DFT results

formula & space group & system & method & electron affinity [eV] \\
\hline
YbHCl & P4/nmm & (001) surface, top layer Cl, then Yb, from the bulk band edges & HSE & 2.33 \\
Cu$_{2}$CdSiSe$_{4}$ & I-42m & (103) surface, top layer Se, then Si, from the bulk band edges & r²SCAN & 4.44 \\
PbSnTe$_{2}$ & P4/mmm & (001) surface, top layer SnTe, then PbTe, from the bulk band edges & r²SCAN+rVV10 & 3.98 \\
sodium cyanide phase III & - & (010) surface, top layer NaCN, then NaCN, from the bulk band edges & r²SCAN & 1.33 \\
ZnBeTe$_{2}$ & Pmn2$_{1}$ & (100) surface, top layer ZnBeTe$_{2}$, then ZnBeTe$_{2}$, from the bulk band edges & HSE & 2.80 \\
Y$_{5}$GaS$_{9}$ & P-1 & (11-1) surface, top layer Y$_{5}$S$_{9}$, then 2 Ga, from the bulk band edges & HSE & 3.35 \\
Sr$_{6}$Pt(CN$_{2}$)$_{2}$N$_{3}$ & P2$_{1}$2$_{1}$2 & (110) surface, top layer Sr, then N, Sr, N and N, from the bulk band edges & r²SCAN & 1.94 \\
zinc diazide & C2 & (100) surface, top layer N, then N, N and Zn, from the bulk band edges & r²SCAN & 4.23 \\
Sr$_{14}$Al$_{8}$Ge$_{3}$ & R-3 & (10-11) surface, top layer half a plane of Sr, then Al, from the bulk band edges & HSE & 2.71 \\
trizinc diborate & P-1 & (100) surface, top layer half a plane of Zn$_{2}$O$_{4}$, then Zn, from the bulk band edges & r²SCAN & 3.92 \\
huntite-type YSc$_{3}$(BO$_{3}$)$_{4}$ & - & (10-11) surface, top layer 2 O, then Sc, from the bulk band edges & HSE & 1.53 \\
BiGa$_{2}$S$_{4}$ & P4/nnc & (100) surface, top layer 2 S, then BiGa$_{2}$, from the bulk band edges & r²SCAN & 3.88 \\
MnSeO4·5H2O & P-1 & (01-1) surface, ending in H (out of OH2) over H, O, OH (out of O2H), H, O (out of O2H), O, SeH2, OH (out of OH2) and H, from the bulk band edges & HSE & 2.34 \\
BeSnSb2 & I-42d & (101) surface, ending in Sb over Be, from the bulk band edges & HSE & 4.36 \\
InGeTaS5 & P-1 & (102) surface, ending in GeS2 over S, from the bulk band edges & r²SCAN & 5.60 \\
BiGaTeO6 & P312 & (0001) surface, ending in half a plane of Bi over 3 O, from the bulk band edges & HSE & 2.21 \\
CsNa$_{2}$BO$_{3}$ & Pmmn & (011) surface, top layer CsNa, then O, from the bulk band edges & r²SCAN & -1.40 \\
Ba$_{7}$Fe(BO$_{3}$)$_{6}$ & P-1 & (001) surface, top layer Ba, then 3 O, from the bulk band edges & HSE & 3.53 \\
PbIn$_{2}$S$_{4}$ & Pnma & (100) surface, top layer S, then In, from the bulk band edges & HSE & 4.81 \\
Rb$_{2}$C$_{6}$O$_{4}$Br$_{2}$·2H$_{2}$O & P2$_{1}$/c & (11-1) surface, top layer Br (out of BrH), then half a plane of Rb$_{2}$O$_{2}$, H (out of BrH) and OH, from the bulk band edges & HSE & 3.00 \\
TiWO4 & P2/m & (001) surface, ending in O over Ti, O, O and W, from the bulk band edges & HSE & 5.06 \\
SrIrTeO$_{6}$ & P312 & (0001) surface, top layer half a plane of IrTe, then 3 O, from the bulk band edges & HSE & 4.38 \\
YAsTe & Pnma & (102) surface, ending in half a plane of As over Te, from the bulk band edges & r²SCAN+rVV10 & 5.08 \\
La$_{6}$IrO$_{12}$ & R-3 & (10-11) surface, top layer O, then LaO, from the bulk band edges & r²SCAN & 3.89 \\